OH⁻ attack on Si(GeH$_{3}$)(OH)$_{2}$–H (molecular model of SiGe) in water with rupture of the Si–H bond, 3 further explicit waters, etchant at 1 mol/L, associative path by B3LYP-D4/C-PCM (remark: this method missed its lab check) → free energy difference at 25 °C between the two points that fix the ωB97M-V barrier (upper minus lower) 61.2 kJ/mol